Computed values

With DFT (r2SCAN), we obtain for half-Heusler ZrNiSn (F-43m) a G-modulus of 81 GPa and an elastic modulus of 202 GPa. As measured, it has a shear modulus of 75.1 GPa (half-Heusler, isotropic polycrystal, printed as c44, RUS) and a Young's modulus of 241.1 GPa (half-Heusler, polycrystal, nanoindentation). Calculations on Lu₄HfO₈ (No. 36) with PBE0 (remark: without LO-TO splitting) yield an ω_max(Γ) of 669 cm⁻¹. With hybrid DFT (HSE06), we obtain for ZnAl4P4S (P3m1) a formation energy from the elements of -0.77 eV per atom. Calculations on YSi₃O (No. 164) (temperature: 300) with DFT (r2SCAN) yield a r2SCAN-BTE orientationally averaged lattice thermal conductivity at 300 K in the isotopically pure limit of 17.76 W/mK, a 4-phonon to total scattering rate ratio for heat-carrying modes (phonon BTE, r2SCAN, 300 K) of 5.0 % and a phonon mean-free-path at a normalised accumulated thermal conductivity of 0.5 at 300 K (Peierls–Boltzmann equation, r²SCAN) of 39.6 nm. With r²SCAN+rVV10, we obtain for lithium indium telluride (LiInTe₂) (No. 26) a G-modulus of 11 GPa and an elastic modulus of 30 GPa. Calculations on Zn₂CoGa₃O₈ (No. 166) with DFT (r2SCAN) yield a volumetric mass density of 6.20 g/cm^3, an energy above the lowest-energy combination of other phases of 9 meV atom⁻¹ and a cohesion energy of 4.66 eV per atom. With r²SCAN+rVV10, we obtain for yttrium(III) selenide (Y₂Se₃) (No. 167) a volumetric mass density of 4.83 g/cm^3, an energy above the lowest-energy combination of other phases of 29 meV atom⁻¹ and a cohesion energy of 5.52 eV per atom. In experiments on Y2Se3 (Fddd), the density is 5.13 g/cm³. Calculations on Li5Ti8O16 (P-42m) with DFT (r2SCAN) yield an energy above the lowest-energy combination of other phases of 36 meV atom⁻¹. Calculations on BaY2ReIrH12 (R3m) with Meep, on r²SCAN with the gap of HSE06 yield a WGP extinction ratio at 193 nm of 37.3 dB and a wire-grid polarizer transmittance at 193 nm of 21 %. With r²SCAN+rVV10, we obtain for Ca₄(O₂)F₆ (No. 12) a volumetric mass density of 3.24 g/cm^3, an energy above the lowest-energy combination of other phases of 6 meV atom⁻¹ and a cohesion energy of 5.42 eV per atom. With DFT (r2SCAN), we obtain for TiNi₂In₂ (No. 164) a V/N of 16.5 Å^3/atom. Calculations on Al₈C₅S₂ (No. 164) (temperature: 300) with r²SCAN+rVV10 yield a r2SCAN BTE lattice thermal conductivity along c at 300 K of 2.65 W/mK. Calculations on In₂MoO₆ (No. 150) with DFT (r2SCAN) yield a formation energy from the elements of -1.93 eV per atom. With r²SCAN+rVV10, we obtain for InSiTe₃ (No. 148) a K_0 of 27 GPa. With DFT (r2SCAN), we obtain for Cs₄GaAlBi₄ (No. 11) a V/N of 46.2 Å^3/atom. Calculations on YNi₄P₂ (No. 136) with DFT (r2SCAN) yield a room-temperature resistivity of 51.4 μΩ cm.